At the optB88-vdW//rev-vdW-DF2 level, the reaction Ni(CH2CCH2)(Cp)* → Ni(Cp)* + CH2CCH2* on Si-terminated NiSi2(111) (remark: this method puts whole depositions too far uphill) shows a reaction energy (each species adsorbed separately) of -0.51 eV.
At the r2SCAN on r2SCAN+rVV10 geometries level, the reaction B-O + H2O → B-OH + H-O of one molecule with one B-O bond in borophosphosilicate glass (Si<sub>28</sub>B<sub>6</sub>P<sub>4</sub>O<sub>75</sub>, B:P:Si = 3:2:14) (one reaction site chosen for a low transition state: 1.36 Å bond, attacked B 3-fold coordinated by O, leaving O linked to 1 B and 1 Si at 160° from the bond) (remark: the same calculation in r2SCAN+rVV10 missed its lab check on reaction energies; the glass is a bond-switching model) shows a reaction energy (from the free gas and the empty glass, negative if favourable) of -0.53 eV.
At the optB88-vdW//rev-vdW-DF2 level, the surface reaction CH<sub>3</sub>O* → HCHO* + H* on the Al-terminated γ-TiAl(110) surface (remark: not checked against measurements) shows a reaction energy (each species adsorbed separately) of -0.19 eV.
At the ωB97M-V//r2SCAN+rVV10 with a CCSD(T) cluster correction level, the reaction SiH2(g) + H* → SiH3* (insertion in a surface bond) at a surface Ge atom next to Si on H-covered Si(001)-2×1 (2.36 nm² cell) (remark: not checked against measurements; a structure isn't fully relaxed) shows a reaction energy (from the separated reactants to the product) of -2.88 eV.
At the optB88-vdW//rev-vdW-DF2 level, OCHC(O)O* dissociation to CHC(O)O* + O* at the (111) surface of copper (remark: not checked against measurements) shows a reaction energy (each species adsorbed separately) of 1.04 eV.
According to r2SCAN+rVV10//rev-vdW-DF2, SiH<sub>2</sub>SiH<sub>2</sub>(ads) → 2 SiH<sub>2</sub>(ads) on Mo(111) (remark: not checked against measurements) has a reaction energy (each species adsorbed separately) of -1.62 eV.
At the RPBE//rev-vdW-DF2 level, the elementary step CCHCHCHC* → CHCHCHC* + C* over Rh(111) in the presence of 6.0 preadsorbed O* per nm² (1.01 nm² of surface per periodic cell) (remark: not checked against measurements) shows a reaction energy (each species adsorbed separately) of 1.29 eV.
At the rev-vdW-DF2//r2SCAN+rVV10 level, the reaction [C4H7O]* + Hf(MeCp)2Me(OMe) → Me* + [C4H7O]Hf(MeCp)2(OMe)* (Hf(MeCp)2Me(OMe) = methoxo(methyl)bis(methylcyclopentadienyl)hafnium) at a full inhibitor layer of butanal (bound by butanal → C4H7O* + ½ H2; 4.0 per nm²) on pristine W(110) (cell footprint 1.48 nm²) (remark: not checked against measurements; a product has no bond to the surface, and might desorb) shows a reaction energy (from the separated reactants to the adsorbed products) of -0.45 eV.
According to RPBE//rev-vdW-DF2, the reaction cyclo[CH(Si)CHCHCHCH]* → (Cp)* + Si* on Si-terminated PtSi(011) (axes b < a < c) (remark: not checked against measurements) has a reaction energy (each species adsorbed separately) of 0.25 eV.
According to RPBE//r2SCAN+rVV10, the reaction P (adatom) + As (top layer) → P (top layer) + As (adatom) (an adatom's exchange into the top layer) on clean As-terminated Si(001)-(2×1) (cell cross-section 2.36 nm² parallel to the surface) (remark: not checked against measurements) has a reaction energy of 0.63 eV and a reaction energy (to the product, at the best site found) of -0.29 eV.
At the rev-vdW-DF2//r2SCAN+rVV10 level, the reaction OH* + MeSO3H → O3SMe* + H2O (MeSO3H = methanesulfonic acid) on amorphous HfO2 with 6.7 OH per nm² (1.19 nm² cell) (remark: not checked against measurements; one patch of a glass that a learned potential made) shows a reaction energy (from the separated reactants to the adsorbed products) of -1.83 eV and a reaction energy (from the separated reactants to the separated products, with the surface annealed) of -0.67 eV.
At the optB88-vdW//r2SCAN+rVV10 level, the reaction O-H* + Hf(NMe2)4 → O-Hf(NMe2)3* + HNMe2 (Hf(NMe2)4 = tetrakis(dimethylamido)hafnium) at a full inhibitor layer of trimethoxy(propyl)silane (bound by Si(nPr)(OMe)3 + H* → SiC5H13O2* + CH4O; 1.8 per nm²) on TiN(111) with a full monolayer of O at the next-layer N lattice sites and 1/3 ML H bonded to O (cell footprint 1.62 nm²) (remark: not checked against measurements; a surface atom is drawn up, over an unknown barrier; the separated products may be too high) shows a reaction energy (from the separated reactants to the separated products) of -0.23 eV.
According to r2SCAN+rVV10//rev-vdW-DF2, CH<sub>3</sub>CO* dissociation to CH<sub>2</sub>CO* + H* at the (211) surface of iridium (remark: not checked against measurements) has a reaction energy (each species adsorbed separately) of 0.00 eV.
At the rev-vdW-DF2 level, the reaction NiF* → Ni* + F* on Ni-terminated δ-Ni2Si(100) (axes b < a < c) (remark: this method puts whole depositions too far uphill) shows a reaction energy (each species adsorbed separately) of -0.61 eV.
According to HSE06-D3(BJ)//r2SCAN+rVV10 with a ωB97M-V cluster correction, the etch step (*O)3Si(CH3) + HF(g) + HF(g) → (*O)3SiF + CH4(g) + HF(g) (HF replacing CH3, with a second HF as the proton's relay) on amorphous SiO2 with 4.1 Si-CH3 per nm² (at the Si that starts bonded to O at 1.62, O at 1.64, O at 1.67 and C at 1.85 Å, whose 1.85 Å bond breaks, 1.45 nm² cell) (remark: not checked against measurements; may include the release of crowding strain; one patch of a glass that a learned potential made; one site of one small amorphous model) has a reaction energy (from the separated reactants to the separated products) of -1.62 eV, a reaction energy (from the separated reactants to the adsorbed products, before desorption) of -2.02 eV and a desorption energy of both gaseous products of 0.41 eV.
At the r2SCAN+rVV10//rev-vdW-DF2 level, the reaction Co(CO)3* → Co(CO)2* + CO* on Co(0001) (remark: this method puts whole depositions too far uphill; a ligand is bound by another atom than usual) shows a reaction energy (each species adsorbed separately) of 0.16 eV.
At the RPBE//rev-vdW-DF2 level, the reaction CH2CHC* → CHCHC* + H* on Al-terminated Al3Ti(110) (remark: not checked against measurements) shows a reaction energy (each species adsorbed separately) of 0.41 eV.
At the optB88-vdW//rev-vdW-DF2 level, Al(CH<sub>3</sub>)<sub>3</sub>F(a) → Al(CH<sub>3</sub>)<sub>3</sub>(a) + F(a) on the Al-terminated (100) face of RuAl (remark: this method puts whole depositions too far uphill) shows a reaction energy (each species adsorbed separately) of 0.16 eV.
At the RPBE//rev-vdW-DF2 level, the reaction SiIOC(CH3)(CHC(CH3)(O))* → acac* + SiI* on Co/Si-terminated CoSi(100) (acac: acetylacetonate) (remark: not checked against measurements; close to its periodic image, so may depend on the cell's size) shows a reaction energy (each species adsorbed separately) of 0.02 eV.
At the r2SCAN+rVV10//rev-vdW-DF2 level, the elementary step CH<sub>2</sub>CH* → CH<sub>2</sub>* + CH* over the Si termination of C49-TiSi<sub>2</sub>(021) indexed with a < c < b (remark: not checked against measurements) shows a reaction energy (each species adsorbed separately) of -0.42 eV.
According to r2SCAN+rVV10//rev-vdW-DF2, the reaction Mo(N(CH3)2)(NH)* + H* → Mo(NH)* + HN(CH3)2* on Mo/N-terminated β-Mo2N(001) (remark: this method puts whole depositions too far uphill; the program warned about an electronic state) has a reaction energy (each species adsorbed separately) of 1.31 eV.
According to r2SCAN+rVV10//rev-vdW-DF2, CH<sub>3</sub>NCNCH<sub>3</sub>(a) → CH<sub>3</sub>NCNCH<sub>2</sub>(a) + H(a) on the Si-terminated (111) face of CoSi<sub>2</sub> (remark: not checked against measurements) has a reaction energy (each species adsorbed separately) of 0.81 eV.
According to optB88-vdW//rev-vdW-DF2, the reaction Ru(dmbd)(CO)3* → Ru(dmbd)(CO)2* + CO* on Ru(10-11) (dmbd: 2,3-dimethylbutadiene) (remark: this method puts whole depositions too far uphill) has a reaction energy (each species adsorbed separately) of -0.59 eV.
According to rev-vdW-DF2, the reaction SiOH* → OH* + Si* on Ru/Si-terminated CsCl-type RuSi(110) (remark: not checked against measurements) has a reaction energy (each species adsorbed separately) of 1.07 eV.
According to r2SCAN+rVV10, the reaction [C4H9S]* + MoO2Cl2 → Cl* + [C4H9S]MoO2Cl at a full inhibitor layer of butanethiol (bound by BuSH + OH* → C4H9S* + H2O; 4.1 per nm²), less one molecule per cell, on a-MoO<sub>3</sub> surface (4.1 OH nm⁻²) representing the native oxide of molybdenum (cell footprint 1.46 nm²) (remark: not checked against measurements; in the adsorbed product the ligand only bridges to the surface; one patch of a glass that a learned potential made) has a reaction energy (from the separated reactants to the adsorbed products) of -0.02 eV.
At the RPBE//rev-vdW-DF2 level, the reaction CH3CH2CH2* → CH3CHCH2* + H* on Al/Rh-terminated RhAl(110) (remark: not checked against measurements) shows a reaction energy (each species adsorbed separately) of -0.31 eV.
At the rev-vdW-DF2 on r2SCAN+rVV10 geometries level, the reaction As-As + H2O → As-OH + H-As of one molecule with one As-As bond in amorphous-phase As<sub>2</sub>Se<sub>3</sub> (at one 2.57 Å bond picked for a low transition state and for a low product, with the attacked As bonded to 2 Se and 1 As, and the leaving As to 2 Se and 1 As at angles of 97° and 98° to the bond) (remark: the same calculation in r2SCAN+rVV10 missed its lab check on reaction energies; a learned potential made the glass) shows a reaction energy (from the free gas and the empty glass, negative if favourable) of 0.38 eV.
According to ωB97M-V//r2SCAN+rVV10, the reaction O-H* + O-Hf(NEtMe)3* → (O)2Hf(NEtMe)2* + HNEtMe (later ligand exchange; following O-H* + Hf(NEtMe)4 → O-Hf(NEtMe)3* + HNEtMe; the grafted Hf is bonded to two O of the surface) on hydroxylated m-ZrO<sub>2</sub>(-111), OH_br density = 4.5 nm⁻² (br = bridging) (cell cross-section 1.33 nm² parallel to the surface) (remark: not checked against measurements) has a reaction energy (to the separated products, at the best site found) of 1.06 eV and a reaction energy (to the adsorbed products, before desorption) of 1.00 eV.
At the HSE06-D3(BJ)//r2SCAN+rVV10 with a CCSD(T) cluster correction level, the reaction H* + H* → H2(g) (recombinative desorption) at two bonded surface atoms (Ge-H and Sn-H) on (110) face of germanium capped with hydrogen atoms (cell cross-section 1.36 nm² parallel to the surface) (remark: not checked against measurements; the surface rearranged as it relaxed) shows a reaction energy (to the separated products) of 1.02 eV, a reaction energy (to the adsorbed products, before desorption) of 0.95 eV and a desorption energy of the gaseous product of 0.06 eV.
At the rev-vdW-DF2 on r2SCAN+rVV10 geometries level, the reaction Si-CH3 + HF → Si-F + CH4 of one molecule with one Si-CH3 bond in a-SiC:H (42 at.% H, Si<sub>40</sub>C<sub>44</sub>H<sub>60</sub>) (for one 1.85 Å bond chosen for a low-energy transition state, attacked Si bonded to 4 C, leaving C bonded to 3 H and 1 Si at 105°, 111° and 116° to that bond) (remark: the same calculation in r2SCAN+rVV10 missed its lab check on reaction energies; the glass is a bond-switching model) shows a reaction energy (from the free gas and the empty glass, with the by-product removed to the gas, negative if favourable) of -1.74 eV.
At the rev-vdW-DF2 level, the surface reaction CH<sub>3</sub>CH(CH<sub>3</sub>)N_ads → CH<sub>3</sub>C(CH<sub>3</sub>)N_ads + H_ads on NiSi(111), Ni/Si termination (remark: not checked against measurements) shows a reaction energy (each species adsorbed separately) of -0.09 eV.
According to RPBE//rev-vdW-DF2, SiClF<sub>3</sub>(a) → SiClF<sub>2</sub>(a) + F(a) on the Si-terminated (10-12) face of TaSi<sub>2</sub> (remark: not checked against measurements) has a reaction energy (each species adsorbed separately) of -0.10 eV.